First-principles data

Within r2SCAN, BaSrMgBi₂ (No. 36) (remark: signs depend on the cell's orientation) is found to have a second-order nonlinear coefficient d32 of 21.1 pm/V, a second-order nonlinear coefficient d33 of -16.3 pm/V and a second-order nonlinear coefficient d31 of -4.55 pm/V.

HoHSe (No. 187) was studied in r2SCAN (remark: signs depend on the cell's orientation), where its second-order nonlinear coefficient d22 equals -10.3 pm/V.

Within r2SCAN, β-lithium beryllium silicate (remark: signs depend on the cell's orientation) is found to have a second-order nonlinear coefficient d11 of -0.48 pm/V, a second-order nonlinear coefficient d31 of 0.15 pm/V, a second-order nonlinear coefficient d32 of -0.08 pm/V, a second-order nonlinear coefficient d12 of -0.02 pm/V, a second-order nonlinear coefficient d33 of -0.01 pm/V and a second-order nonlinear coefficient d13 of 0.01 pm/V.

Within r2SCAN, Ba₂BiInS₅ (No. 36) (remark: signs depend on the cell's orientation) is found to have a second-order nonlinear coefficient d31 of -5.63 pm/V, a second-order nonlinear coefficient d32 of 4.46 pm/V and a second-order nonlinear coefficient d33 of 2.75 pm/V.

ordered Mg₀.₅Zn₀.₅Te (No. 8) was studied in r2SCAN (remark: signs depend on the cell's orientation), where its second-order nonlinear coefficient d31 equals -17.4 pm/V, its second-order nonlinear coefficient d11 equals -14.3 pm/V, its second-order nonlinear coefficient d12 equals 11.6 pm/V, its second-order nonlinear coefficient d33 equals 7.56 pm/V, its second-order nonlinear coefficient d32 equals 4.71 pm/V and its second-order nonlinear coefficient d13 equals -2.13 pm/V.

Y2WO6 (P212121) was studied in r2SCAN (remark: signs depend on the cell's orientation), where its second-order nonlinear coefficient d14 equals -0.23 pm/V.

La₂Zr₂O₇ (lanthanum zirconium oxide) (No. 36) was studied in r2SCAN (remark: signs depend on the cell's orientation), where its second-order nonlinear coefficient d33 equals 1.14 pm/V, its second-order nonlinear coefficient d31 equals -1.05 pm/V and its second-order nonlinear coefficient d32 equals -0.24 pm/V.

Within r2SCAN, CAs₂O₅ (No. 1) (remark: signs depend on the cell's orientation) is found to have a second-order nonlinear coefficient d13 of -0.93 pm/V, a second-order nonlinear coefficient d14 of 0.82 pm/V, a second-order nonlinear coefficient d33 of 0.33 pm/V and a second-order nonlinear coefficient d23 of 0.05 pm/V.

MoTe₂ (molybdenum(IV) telluride) (No. 187) was studied in r2SCAN (remark: signs depend on the cell's orientation), where its second-order nonlinear coefficient d22 equals 18.5 pm/V.

BaAg₂GeS₄ (No. 121) was studied in r2SCAN (remark: signs depend on the cell's orientation), where its second-order nonlinear coefficient d14 equals -8.89 pm/V.

Within r2SCAN, SrZnOS (strontium zinc oxysulfide) (No. 186) (remark: signs depend on the cell's orientation) is found to have a second-order nonlinear coefficient d33 of -4.07 pm/V and a second-order nonlinear coefficient d31 of -0.15 pm/V.

Within r2SCAN, Ba2GeS5 (Cm) (remark: signs depend on the cell's orientation) is found to have a second-order nonlinear coefficient d33 of -23.7 pm/V, a second-order nonlinear coefficient d12 of -14.2 pm/V, a second-order nonlinear coefficient d32 of 2.24 pm/V, a second-order nonlinear coefficient d11 of -1.90 pm/V, a second-order nonlinear coefficient d13 of -1.55 pm/V and a second-order nonlinear coefficient d31 of 0.46 pm/V.

Within r2SCAN, KBiP2Se6 (P21) (remark: signs depend on the cell's orientation) is found to have a second-order nonlinear coefficient d22 of 70.9 pm/V, a second-order nonlinear coefficient d16 of 7.52 pm/V, a second-order nonlinear coefficient d14 of -5.49 pm/V and a second-order nonlinear coefficient d23 of -4.33 pm/V.

antarcticite (CaCl₂·6H₂O) was studied in r2SCAN (remark: signs depend on the cell's orientation), where its second-order nonlinear coefficient d11 equals 0.17 pm/V.

Within r2SCAN, SrAl₂(PO₄)₂F₂ (No. 19) (remark: signs depend on the cell's orientation) is found to have a second-order nonlinear coefficient d14 of -0.05 pm/V.

Within r2SCAN, half-Heusler TaIrGe (remark: signs depend on the cell's orientation) is found to have a second-order nonlinear coefficient d14 of 26.1 pm/V.